Calculated properties

We ran r2SCAN-D4/SMD//B3LYP-D4 on HF-mediated V–O bond scission in the V2O5 model cluster VO(OH)2-OVO(OH)2 in water (3 additional explicit water molecules, 1 M etchant, pathway in which the metal first binds the incoming group) (remark: this method missed its lab check; the change with temperature is unreliable; the metal has fewer neighbors than in many solids, so may react far more easily than its film; the metal may hold too few waters; ωB97M-V's barriers on metals are below measured ones; forms with a further bridge, which can be much lower, were left out) and found that its log10 of the Eyring rate constant per bond (s⁻¹) at 80 °C and 1 M etchant is 4.8.